DFT results

## amorphous InGaZnO4, 96 O atoms, defect-free, quenched sample 3
r2SCAN meta-GGA results
remark: not checked against measurements; a learned potential made the glass
site-to-site standard deviation of the initial-state oxygen 1s core-level shift: 0.35 eV
initial-state min(E<sub>B</sub>) − ⟨E<sub>B</sub>⟩ for O 1s: -0.73 eV
highest initial-state O 1s core-level shift (CLS) with respect to the atoms' mean binding energy: 1.00 eV

## bare Co(0001), W atom (in C5O5W; bonded to 5 C, and to 3 Co of the surface) of reacted W(CO)6 (split into C5O5W (on Co) and CO (on Co)), coverage 1.19 per nm²
r²SCAN+rVV10 results
remark: other products may be lower
min. W-C bond distance: 2.01 angstrom
longest W-C bond distance: 2.16 angstrom
min. W-Co bond length (to surface): 2.52 angstrom
maximum bond length r<sub>max</sub>(W–Co_surf): 2.90 angstrom
Δz above the uppermost heavy atom of the adsorbate-free surface: 2.2 angstrom

## CH<sub>3</sub>CH<sub>2</sub>CH<sub>2</sub>(ads) → CH<sub>3</sub>CH<sub>2</sub>CH(ads) + H(ads) on Si-terminated C54-phase TiSi<sub>2</sub>(111)
rev-vdW-DF2 results
remark: this method missed its lab check
activation energy (E<sub>a</sub>) relative to the adsorbed reactant state: 0.88 eV

## NH<sub>2</sub>/NH-terminated amorphous Si<sub>3</sub>N<sub>4</sub> (4.3 NH<sub>2</sub>/nm², 4.3 NH/nm²), reaction C4H11N* → C4H8 + H2N* + H* at a full inhibitor layer of butylamine (bound by BuNH2 → C4H11N*; 1.7 per nm²), surface cell area 1.16 nm²
transition-state theory on ωB97M-V//r²SCAN+rVV10 results
remark: r2SCAN+rVV10 missed its lab check on layers' densities and losses; its edge-sharing tetrahedra may be unusually reactive; one patch of a glass that a learned potential made; other bonds change too; the initial surface has a lower form; the loss may only thin the layer; the slab has a lower form
log10 of the site-normalised net rate (s⁻¹) at 150 °C, parallel reactions not considered: -6.4
log10 of the site-normalised net rate (s⁻¹) at 250 °C, parallel reactions not considered: -2.7
log10 of the site-normalised net rate (s⁻¹) at 350 °C, parallel reactions not considered: -0.2
log10 of the site-normalised net rate (s⁻¹) at 450 °C, parallel reactions not considered: 1.6